- LiSrP (lithium strontium phosphide) (P63/mmc, No. 194): HSE06 calculated energy band gap 2.1 eV